| compound | space group | method | result |
|---|---|---|---|
| Sr₆PtZn | P3̄1c, trigonal | r2SCAN meta-GGA | average partial charge on strontium by Bader partitioning 0.89 e; average partial charge on platinum by Bader partitioning -2.81 e; average partial charge on zinc by Bader partitioning -2.50 e |
| Sc₄MgRh₃ | P4/mmm, tetragonal | r2SCAN meta-GGA | average partial charge on scandium by Bader partitioning 1.47 e; average partial charge on magnesium by Bader partitioning 1.27 e; average partial charge on rhodium by Bader partitioning -2.39 e |
| C₄H₆O₂S₄ | P1̄, triclinic | r²SCAN+rVV10 | average partial charge on carbon by Bader partitioning 0.34 e; average partial charge on hydrogen by Bader partitioning 0.08 e; average partial charge on oxygen by Bader partitioning -1.18 e; average partial charge on sulfur by Bader partitioning 0.12 e |
| Ca₂Co₂GaC | Immm, orthorhombic | r2SCAN meta-GGA | average partial charge on calcium by Bader partitioning 1.39 e; average partial charge on cobalt by Bader partitioning -0.45 e; average partial charge on gallium by Bader partitioning -0.44 e; average partial charge on carbon by Bader partitioning -1.45 e |
| Sn4AsTeSe2 | P2/m | r²SCAN+rVV10 | average partial charge on tin by Bader partitioning 0.81 e; average partial charge on arsenic by Bader partitioning -0.85 e; average partial charge on tellurium by Bader partitioning -0.65 e; average partial charge on selenium by Bader partitioning -0.86 e |
| RbUTaO₆ | Imma, orthorhombic | r2SCAN meta-GGA | average partial charge on rubidium by Bader partitioning 0.93 e; average partial charge on uranium by Bader partitioning 3.05 e; average partial charge on tantalum by Bader partitioning 3.07 e; average partial charge on oxygen by Bader partitioning -1.17 e |
| V₂Co₃Ga₂ | R3̄m, rhombohedral | r2SCAN meta-GGA | average partial charge on vanadium by Bader partitioning 1.04 e; average partial charge on cobalt by Bader partitioning -0.73 e; average partial charge on gallium by Bader partitioning 0.06 e |
| Ta5Ru4Rh | P4/mmm | r2SCAN meta-GGA | average partial charge on tantalum by Bader partitioning 1.18 e; average partial charge on ruthenium by Bader partitioning -1.19 e; average partial charge on rhodium by Bader partitioning -1.14 e |
| NpNi₂Ge₂ | I4/mmm, tetragonal | r2SCAN meta-GGA | average partial charge on neptunium by Bader partitioning 1.50 e; average partial charge on nickel by Bader partitioning -0.30 e; average partial charge on germanium by Bader partitioning -0.45 e |
| Fr₂KInBi₂ | Ibam, orthorhombic | r²SCAN+rVV10 | average partial charge on francium by Bader partitioning 0.67 e; average partial charge on potassium by Bader partitioning 0.71 e; average partial charge on indium by Bader partitioning 0.29 e; average partial charge on bismuth by Bader partitioning -1.17 e |
| Sc₅Ir₄In | P4/mmm, tetragonal | r2SCAN meta-GGA | average partial charge on scandium by Bader partitioning 1.59 e; average partial charge on iridium by Bader partitioning -1.74 e; average partial charge on indium by Bader partitioning -1.00 e |
| Rb₂Hg₂PuTe₄ | C2/m, monoclinic | r²SCAN+rVV10 | average partial charge on rubidium by Bader partitioning 0.79 e; average partial charge on mercury by Bader partitioning 0.01 e; average partial charge on plutonium by Bader partitioning 1.52 e; average partial charge on tellurium by Bader partitioning -0.78 e |